First-principles data

## Si(CN₂)₂ (silicon dicarbodiimide) (#224), C_N + N_C antisite pair, charge: 0
r2SCAN results
energy to exchange two nearby atoms: 2.87 eV

## Al5O6(BO3) (Cmc21), Al and B on each other's sites, charge: 0
r2SCAN results
energy to exchange two nearby atoms: 2.83 eV

## B19 TiAu (Pmma), Au and Ti on each other's sites, charge: 0
r2SCAN results
energy to exchange two nearby atoms: 1.55 eV

## L12 Fe₃Ge, Fe_Ge + Ge_Fe antisite pair, charge: 0
r2SCAN results
energy to exchange two nearby atoms: 1.81 eV

## C6O10N10F2 (P21/c), F and O on each other's sites, charge: 0
r2SCAN+rVV10 results
energy to exchange two nearby atoms: 0.32 eV

## ordered Mg₀.₅Cd₀.₅GeAs₂ (#82), Cd_Mg + Mg_Cd antisite pair, charge: 0
r2SCAN+rVV10 results
energy to exchange two nearby atoms: 0.01 eV

## Bi₂GaLa (#191), Bi_Ga + Ga_Bi antisite pair, charge: 0
r2SCAN+rVV10 results
energy to exchange two nearby atoms: 1.08 eV

## Ga₃Rh₂Ca₃ (#62), Ga_Rh + Rh_Ga antisite pair, charge: 0
r2SCAN results
energy to exchange two nearby atoms: 1.23 eV